DFT results

Q: What does r2SCAN+rVV10 give for CdAgKS₂ (space group P2/c)?
A: The conduction-band effective mass is 0.48 m_0.

Q: What does r2SCAN+rVV10 give for K4CdP2 (space group R-3m)?
A: The conduction-band effective mass is 0.30 m_0.

Task: estimate the r2SCAN meta-GGA result for CaCuC₂O₆ (space group P-1).
Answer: conduction-band effective mass 19.00 m_0

Q: What does r2SCAN+rVV10 give for C2H10O3S (space group P21/c)?
A: The conduction-band effective mass is 2.60 m_0.

Q: What does r2SCAN+rVV10 give for Bi₂SrBa₂ (space group Ibam)?
A: The conduction-band effective mass is 0.19 m_0.

Task: estimate the r2SCAN meta-GGA result for TaBiCa₂O₆ (space group Cmc2₁).
Answer: conduction-band effective mass 0.91 m_0

Q: What does r2SCAN+U give for MoGa₂InO₆ (space group C2/c)?
A: The conduction-band effective mass is 0.34 m_0.

Q: What does r2SCAN+U give for V₄KO₈ (space group C2/m)?
A: The conduction-band effective mass is 3.70 m_0.

Q: What does r2SCAN+U give for BaCr(BO3)2 (space group P-1)?
A: The conduction-band effective mass is 1.20 m_0.

Q: What does r2SCAN meta-GGA give for CaZn₂As₂O₈ (space group P-1)?
A: The conduction-band effective mass is 0.43 m_0.

Q: What does r2SCAN+U give for Co₂CaO₄ (space group Cmcm)?
A: The conduction-band effective mass is 18.00 m_0.

Q: What does r2SCAN+U give for manganese fluorosilicate (space group P2₁/c)?
A: The conduction-band effective mass is 0.59 m_0.

Q: What does r2SCAN meta-GGA give for AuLa₃O₆ (space group P2/m)?
A: The conduction-band effective mass is 1.40 m_0.

Q: What does r2SCAN meta-GGA give for PaGaTl₂F₈ (space group I-4m2)?
A: The conduction-band effective mass is 40.00 m_0.

Task: estimate the r2SCAN meta-GGA result for ZrInCuSe₃ (space group P2₁/m).
Answer: conduction-band effective mass 0.70 m_0

Task: estimate the r2SCAN meta-GGA result for GaCaLiF₆ (space group P-31c).
Answer: conduction-band effective mass 0.63 m_0

Q: What does r2SCAN meta-GGA give for Pr2MoB2O9 (space group P-1)?
A: The conduction-band effective mass is 22.00 m_0.

Task: estimate the r2SCAN+U result for UK₂I₅ (space group Pnma).
Answer: conduction-band effective mass 3.70 m_0

Task: estimate the r2SCAN meta-GGA result for Ra4CaCu2O6(CO3) (space group Amm2) (remark: Its Cu is formally divalent, but has no moment here. Opposed spins weren't tried, and may lie lower and have a far wider gap, so this state and its values may be false).
Answer: conduction-band effective mass 1.10 m_0

Q: What does r2SCAN+rVV10 give for C₈H₁₄F₃PS (space group P-1)?
A: The conduction-band effective mass is 10.00 m_0.

Q: What does r2SCAN meta-GGA give for FeAsP (space group P2₁/c)?
A: The conduction-band effective mass is 1.30 m_0.

Task: estimate the r2SCAN meta-GGA result for Ag₂Rb₂F₇ (space group P-1).
Answer: conduction-band effective mass 14.00 m_0

Task: estimate the r2SCAN meta-GGA result for AgTlRbF₆ (space group C2).
Answer: conduction-band effective mass 40.00 m_0

Q: What does r2SCAN+U give for MoCaNaF₆ (space group P-31c)?
A: The conduction-band effective mass is 0.81 m_0.

Q: What does r2SCAN+rVV10 give for AlTmS₃ (space group Ama2)?
A: The conduction-band effective mass is 0.64 m_0.

Q: What does HSE06 with spin–orbit coupling give for In₃AgAs₂Te₂ (space group P-4m2)?
A: The conduction-band effective mass is 0.05 m_0.

Q: What does r2SCAN+rVV10 give for K3TaPo4 (space group I-43m)?
A: The conduction-band effective mass is 0.92 m_0.

Task: estimate the r2SCAN meta-GGA result for AcCsGeO₄ (space group P2₁/m).
Answer: conduction-band effective mass 0.42 m_0

Task: estimate the r2SCAN meta-GGA result for U₃NaO₅S₃ (space group P-62m).
Answer: conduction-band effective mass 1.60 m_0

Q: What does r2SCAN meta-GGA give for Ge₂Ta₂O₁₂S (space group Cc)?
A: The conduction-band effective mass is 9.10 m_0.

Task: estimate the r2SCAN meta-GGA result for MgPbNa₂F₆ (space group R3).
Answer: conduction-band effective mass 0.96 m_0

Q: What does r2SCAN meta-GGA give for LiLaOSe (space group P4/nmm)?
A: The conduction-band effective mass is 0.58 m_0.